Calculated properties

Ta2Nb3B6 [Cmmm] by r2SCAN meta-GGA -> interband ε2 (0.5 eV) 66, interband ε2 (0.75 eV) 47, interband ε2 (1 eV) 33, interband ε2 (1.25 eV) 28, interband ε2 (1.5 eV) 25, interband ε2 (2 eV) 19
FeNiAu2 [P4mm] by r2SCAN meta-GGA -> interband ε2 (0.5 eV) 48, interband ε2 (0.75 eV) 53, interband ε2 (1 eV) 34, interband ε2 (1.25 eV) 24, interband ε2 (1.5 eV) 20, interband ε2 (2 eV) 16
SrIr2Ga2 [Fddd] by r2SCAN meta-GGA -> interband ε2 (3 eV) 13, interband ε2 (5 eV) 4.9
Ca2ScPt3Ge4 [P-4m2] by r2SCAN meta-GGA -> interband ε2 (0.5 eV) 64, interband ε2 (0.75 eV) 38, interband ε2 (1 eV) 26, interband ε2 (1.25 eV) 19, interband ε2 (1.5 eV) 12, interband ε2 (2 eV) 16
LaIrPtSn2 [P4/nmm] by r2SCAN meta-GGA -> interband ε2 (3 eV) 8.8, interband ε2 (5 eV) 7.9
SbTe3 [Pmmm] by r2SCAN+rVV10 -> interband ε2 (0.5 eV) 151, interband ε2 (0.75 eV) 51, interband ε2 (1 eV) 37, interband ε2 (1.25 eV) 32, interband ε2 (1.5 eV) 29, interband ε2 (2 eV) 10
LaIrP [P213] by r2SCAN meta-GGA -> interband ε2 (3 eV) 13, interband ε2 (5 eV) 9.1
ScRhIn4Ga [P4/mmm] by r2SCAN meta-GGA -> interband ε2 (0.5 eV) 39, interband ε2 (0.75 eV) 30, interband ε2 (1 eV) 28, interband ε2 (1.25 eV) 26, interband ε2 (1.5 eV) 34, interband ε2 (2 eV) 24
Ba2Au2SnAs [P-6m2] by r2SCAN meta-GGA -> interband ε2 (3 eV) 8.0, interband ε2 (5 eV) 6.4
ZrCuAs2 [I4/mmm] by r2SCAN meta-GGA -> interband ε2 (3 eV) 14, interband ε2 (5 eV) 11
HfTiZn2In [Amm2] by r2SCAN meta-GGA -> interband ε2 (0.5 eV) 36, interband ε2 (0.75 eV) 38, interband ε2 (1 eV) 33, interband ε2 (1.25 eV) 28, interband ε2 (1.5 eV) 24, interband ε2 (2 eV) 20
Y6Ge2AsTe3 [C2/m] by r2SCAN+rVV10 -> interband ε2 (0.5 eV) 0.64, interband ε2 (0.75 eV) 0.38, interband ε2 (1 eV) 1.0, interband ε2 (1.25 eV) 5.2, interband ε2 (1.5 eV) 10, interband ε2 (2 eV) 9.7
TbTl3 [Pm-3m] by r2SCAN meta-GGA -> interband ε2 (0.5 eV) 135, interband ε2 (0.75 eV) 52, interband ε2 (1 eV) 41, interband ε2 (1.25 eV) 34, interband ε2 (1.5 eV) 28, interband ε2 (2 eV) 18
BaLaPdSe3 [Cmcm] by r2SCAN+rVV10 -> interband ε2 (3 eV) 6.0, interband ε2 (5 eV) 5.8
CuAuIn [Imma] by r2SCAN meta-GGA -> interband ε2 (0.5 eV) 69, interband ε2 (0.75 eV) 66, interband ε2 (1 eV) 47, interband ε2 (1.25 eV) 32, interband ε2 (1.5 eV) 21, interband ε2 (2 eV) 19
YZrRh2 [P4/mmm] by r2SCAN meta-GGA -> interband ε2 (3 eV) 11, interband ε2 (5 eV) 12
HgPd2PtO6 [Cmmm] by r2SCAN meta-GGA -> interband ε2 (3 eV) 9.0, interband ε2 (5 eV) 7.2
YMg2Al2 [I4/mmm] by r2SCAN meta-GGA -> interband ε2 (0.5 eV) 42, interband ε2 (0.75 eV) 39, interband ε2 (1 eV) 37, interband ε2 (1.25 eV) 30, interband ε2 (1.5 eV) 31, interband ε2 (2 eV) 18
Pd2CuZn5 [I4/mmm] by r2SCAN meta-GGA -> interband ε2 (0.5 eV) 33, interband ε2 (0.75 eV) 23, interband ε2 (1 eV) 23, interband ε2 (1.25 eV) 20, interband ε2 (1.5 eV) 15, interband ε2 (2 eV) 8.2
In3Te [P4/mmm] by r2SCAN+rVV10 -> interband ε2 (0.5 eV) 15, interband ε2 (0.75 eV) 37, interband ε2 (1 eV) 62, interband ε2 (1.25 eV) 68, interband ε2 (1.5 eV) 47, interband ε2 (2 eV) 32
Hf2Rh5Sb [Pbam] by r2SCAN meta-GGA -> interband ε2 (0.5 eV) 37, interband ε2 (0.75 eV) 36, interband ε2 (1 eV) 31, interband ε2 (1.25 eV) 30, interband ε2 (1.5 eV) 30, interband ε2 (2 eV) 28
CaAu4InGa2 [R-3m] by r2SCAN meta-GGA -> interband ε2 (3 eV) 7.7, interband ε2 (5 eV) 4.0
Ta2Rh3Pd3 [Pmmm] by r2SCAN meta-GGA -> interband ε2 (0.5 eV) 20, interband ε2 (0.75 eV) 24, interband ε2 (1 eV) 27, interband ε2 (1.25 eV) 36, interband ε2 (1.5 eV) 33, interband ε2 (2 eV) 44
Sc2Pt4GaAl [Amm2] by r2SCAN meta-GGA -> interband ε2 (0.5 eV) 33, interband ε2 (0.75 eV) 27, interband ε2 (1 eV) 15, interband ε2 (1.25 eV) 18, interband ε2 (1.5 eV) 25, interband ε2 (2 eV) 17
Ta3V3Sb2 [R32] by r2SCAN meta-GGA -> interband ε2 (3 eV) 17, interband ε2 (5 eV) 9.6
Ca2Pd4AlSn3 [P-4m2] by r2SCAN meta-GGA -> interband ε2 (3 eV) 4.9, interband ε2 (5 eV) 5.9
Y8GeSb4Se3 [R-3m] by r2SCAN+rVV10 -> interband ε2 (0.5 eV) 5.3, interband ε2 (0.75 eV) 1.8, interband ε2 (1 eV) 4.1, interband ε2 (1.25 eV) 7.9, interband ε2 (1.5 eV) 7.3, interband ε2 (2 eV) 8.5
La2Ir3AgSb4 [P-4m2] by r2SCAN meta-GGA -> interband ε2 (3 eV) 11, interband ε2 (5 eV) 8.1
BaPtAuSn2 [P4/nmm] by r2SCAN meta-GGA -> interband ε2 (3 eV) 6.5, interband ε2 (5 eV) 7.1
BaSrMg2 [P4/mmm] by r2SCAN meta-GGA -> interband ε2 (3 eV) 6.2, interband ε2 (5 eV) 2.0
MgFeRh4Al2 [P4/mmm] by r2SCAN meta-GGA -> interband ε2 (0.5 eV) 19, interband ε2 (0.75 eV) 25, interband ε2 (1 eV) 26, interband ε2 (1.25 eV) 27, interband ε2 (1.5 eV) 24, interband ε2 (2 eV) 24
In2Ga9Al [P4/mmm] by r2SCAN meta-GGA -> interband ε2 (3 eV) 6.8, interband ε2 (5 eV) 1.5